Simulation summary

compound & case & theory & remark & result \\
\hline
unsupported 5-cation-layer Hf$_{0.5}$Zr$_{0.5}$O$_2$ ($\bar{1}$11) slab cleaved from the monoclinic P21/c phase & alternating Hf and Zr planes, 3 HCl adsorbed per 44 Å² cell on each surface & one-shot HSE06 on r2SCAN+rVV10 orbitals and geometries & not checked against measurements; sensitive to the arrangement of H; the k-mesh can miss a band edge & mean electron affinity χ of the two faces, referenced to the bulk conduction band minimum 4.03 eV \\
a free-standing (112) film of 10 cation layers cut from tetragonal (P42/nmc) ZrO2 & indexed on a 3.6 × 3.6 × 5.2 Å cell, bare & r2SCAN+rVV10 & not checked against measurements; the k-mesh can miss a band edge & mean electron affinity χ of the two faces, referenced to the bulk conduction band minimum 2.46 eV \\
cubic HfO$_2$ (111) slab model (space group P$\bar{4}$3m, 5 cation layers, no substrate) & no adsorbates, symmetry imposed & r2SCAN+rVV10 & not checked against measurements; keeps its phase only while its symmetry is held; the k-mesh can miss a band edge & electron affinity E$_{ea}$ of the termination with the higher vacuum energy, using the bulk conduction band edge 2.83 eV; EA (bulk band edge, lower-vacuum-level surface) 2.78 eV \\